Calculations on In$_5$AgS$_4$Se$_4$ (P$\bar{4}$2m) with DFT (PBEsol) yield an atomic volume of 26.4 Å³ per atom. With PET-OMAD-S (machine-learned potential), we obtain for chalcopyrite copper aluminum ditelluride an atomic volume of 27.0 Å³ per atom. Calculations on BaGeO3 (P212121) with r2SCAN meta-GGA yield an atomic volume of 17.1 Å³ per atom. Calculations on Zn2HgSe3 (I212121) with DFT (PBEsol) yield an atomic volume of 21.8 Å³ per atom. With HSE06 hybrid DFT, we obtain for Sc3SbBi2 (P-3m1) an atomic volume of 26.4 Å³ per atom. Calculations on InAlNa$_4$I$_6$ (C2/m) with DFT-LDA yield an atomic volume of 33.0 Å³ per atom. With r2SCAN meta-GGA, we obtain for CuZr2As3 (P-4m2) an atomic volume of 18.4 Å³ per atom. Calculations on TaWMo2N4 (P-3m1) (at 3 GPa) with r2SCAN+SOC yield an atomic volume of 10.1 Å³ per atom.